Calculated properties

Ni single atom on pristine 1H-phase WSe₂ monolayer, free-standing, in its adsorbed configuration; r2SCAN+rVV10 (remark: this method missed its lab check); distance from the sheet's mid-plane: 2.56 Å
Hf single atom on pristine 1H-phase MoTe₂ monolayer, free-standing, at the saddle point for penetration through the sheet; r2SCAN+rVV10 (remark: the top is a crossing of two electronic states); distance from the sheet's mid-plane: 3.06 Å; Bader charge of Hf: 1.12 e; shortest Hf-Te distance: 2.67 Å; shortest Hf-Mo distance: 2.99 Å; deformation energy of the sheet: 0.86 eV
one W atom on substrate-free graphene with a V6 hole (one C6 ring removed) and one H attached to each of its 6 rim atoms, at the saddle point for penetration through the sheet; r2SCAN+rVV10; distance from the sheet's mid-plane: 0.38 Å; Bader charge of W: 0.92 e; Hirshfeld moment of W: 2.95 μB; net spin moment: 4 μB; shortest W-H distance: 1.78 Å; shortest W-C distance: 2.08 Å
one Pb atom on free-standing graphene with a divacancy whose 4 rim atoms are each terminated by one H, at the saddle point for penetration through the sheet; r2SCAN+rVV10; distance from the sheet's mid-plane: 0.00 Å; Bader charge of Pb: 1.17 e; Hirshfeld moment of Pb: 0.00 μB; net spin moment: 0 μB; shortest Pb-C distance: 2.30 Å; deformation energy of the sheet: 5.66 eV
one Ni atom on free-standing pristine monolayer 1H-TaS2, at the transition state for passing through; rev-vdW-DF2; distance from the sheet's mid-plane: 0.00 Å; Bader charge of Ni: 0.15 e; Hirshfeld moment of Ni: 0.47 μB; net spin moment: 1.23 μB; shortest Ni-Ta distance: 2.28 Å; shortest Ni-S distance: 2.37 Å
one Zr atom on free-standing graphene with a six-atom hole (one ring) whose 6 rim atoms are replaced by O, at its deepest site; r2SCAN+rVV10 (remark: a lower state that displaces an atom of the sheet isn't counted); distance from the sheet's mid-plane: 0.40 Å; Bader charge of Zr: 2.20 e; Hirshfeld moment of Zr: 0.00 μB; net spin moment: 0 μB; shortest Zr-O distance: 1.99 Å; shortest Zr-C distance: 2.10 Å
one F atom on free-standing monolayer h-BN with a four-atom hole (one N and its three neighbours) whose 6 rim atoms are replaced by O, at the transition state for permeation; r2SCAN+rVV10; distance from the sheet's mid-plane: 0.02 Å; Bader charge of F: -0.12 e; magnetic moment in the PAW sphere of F: 0.77 μB; shortest distance from the guest F to the sheet's O: 2.54 Å; shortest distance from the guest F to the sheet's B: 2.92 Å; largest displacement of an atom of the sheet: 0.04 Å
single manganese adatom on suspended monolayer SnS₂ (1T polytype) without defects, at the saddle point for penetration through the sheet; r2SCAN+rVV10; distance from the sheet's mid-plane: 0.12 Å; Bader charge of Mn: 0.85 e; Hirshfeld moment of Mn: 3.53 μB; net spin moment: 3 μB; shortest Mn-S distance: 2.19 Å; shortest Mn-Sn distance: 2.52 Å
one Mn atom on free-standing pristine monolayer 1T-HfS2, at the transition state for passing through; r2SCAN+rVV10; distance from the sheet's mid-plane: 0.00 Å; Bader charge of Mn: 0.72 e; Hirshfeld moment of Mn: 3.49 μB; net spin moment: 3 μB; shortest Mn-S distance: 2.31 Å; shortest Mn-Hf distance: 2.54 Å
free-standing defect-free H-phase MoS₂ monolayer with one Li adatom, at 2% biaxial tensile strain, at the saddle point for penetration through the sheet; r2SCAN+rVV10 (remark: the saddle is unconfirmed); distance from the sheet's mid-plane: 0.30 Å; Bader charge of Li: 0.81 e; shortest Li-Mo distance: 2.23 Å; shortest Li-S distance: 2.25 Å; deformation energy of the sheet: 2.61 eV
single Pd adatom on freestanding graphene with a trivacancy (V3), in its adsorbed configuration; r2SCAN+rVV10 (remark: this method missed its lab check); distance from the sheet's mid-plane: 0.01 Å
single Al atom on free-standing ML 1T-HfSe₂ with a top-bottom Se vacancy pair at the shortest possible separation, at the saddle point for penetration through the sheet; r2SCAN+rVV10; distance from the sheet's mid-plane: 0.04 Å; Bader charge of Al: 0.40 e; shortest Al-Hf distance: 2.65 Å; deformation energy of the sheet: 0.50 eV
one Sb atom on free-standing graphene with a divacancy whose 4 rim atoms are replaced by N and O in turn, at the transition state for passing through; r2SCAN+rVV10; distance from the sheet's mid-plane: 1.23 Å; Bader charge of Sb: 1.65 e; Hirshfeld moment of Sb: 0.17 μB; net spin moment: 1 μB; shortest Sb-O distance: 2.04 Å; shortest Sb-N distance: 2.17 Å
one Ti atom on free-standing monolayer 1H-MoS2 with three empty S columns about one ring, at the transition state for passing through; r2SCAN+rVV10; distance from the sheet's mid-plane: 0.43 Å; Bader charge of Ti: 1.03 e; Hirshfeld moment of Ti: 0.33 μB; net spin moment: 2 μB; shortest Ti-Mo distance: 2.18 Å; shortest Ti-S distance: 2.57 Å
single Mn atom on free-standing ML 1T-ZrS₂ with a top-bottom S vacancy pair at the shortest possible separation, at the saddle point for penetration through the sheet; r2SCAN+rVV10; distance from the sheet's mid-plane: 0.02 Å; Bader charge of Mn: 0.35 e; Hirshfeld moment of Mn: 3.37 μB; net spin moment: 3 μB; shortest Mn-S distance: 2.25 Å; shortest Mn-Zr distance: 2.69 Å
single Ag atom on free-standing ML 1T-PtS₂ with a top-bottom S vacancy pair at the shortest possible separation, at the saddle point for penetration through the sheet; r2SCAN+rVV10; distance from the sheet's mid-plane: 1.45 Å; Bader charge of Ag: 0.28 e; Hirshfeld moment of Ag: 0.00 μB; net spin moment: 1 μB; shortest Ag-Pt distance: 2.63 Å; deformation energy of the sheet: 2.28 eV